r2SCAN+U run on tetragonal Sr2FeOsO6 finished: shear modulus μ = 78 GPa, elastic modulus = 204 GPa
r²SCAN run on WGe2 [I4/mmm, tetragonal] finished: shear modulus μ = 154 GPa, elastic modulus = 365 GPa
r²SCAN run on Th3Ir2Ga2 [Immm, orthorhombic] finished: shear modulus μ = 40.9 GPa, elastic modulus = 110 GPa
r2SCAN+rVV10 run on SrGe2 [P-3m1] finished: shear modulus μ = 34 GPa, elastic modulus = 85 GPa
r²SCAN run on LuFe2CrO6 [R3] finished: shear modulus μ = 79 GPa, elastic modulus = 209 GPa
r2SCAN+D4 run on W2O5I2 [C2/c, monoclinic] finished: shear modulus μ = 31 GPa, elastic modulus = 78 GPa
r2SCAN+U run on HfV4O6 [C2, monoclinic] finished: shear modulus μ = 91 GPa, elastic modulus = 230 GPa
GGA-PBEsol run on V9Cr3Ni4 [P-42m, tetragonal] finished: shear modulus μ = 106 GPa, elastic modulus = 272 GPa
r²SCAN run on MgBePN3 [Cc, monoclinic] finished: shear modulus μ = 130 GPa, elastic modulus = 319 GPa
r2SCAN+U run on CoTa2O6 [P42/mnm] finished: shear modulus μ = 91 GPa, elastic modulus = 238 GPa
r²SCAN run on MgS [P42/mnm, tetragonal] finished: shear modulus μ = 12 GPa, elastic modulus = 34 GPa
r2SCAN+U run on Na3FeMo2O9 [R3m, rhombohedral] finished: shear modulus μ = 30 GPa, elastic modulus = 77 GPa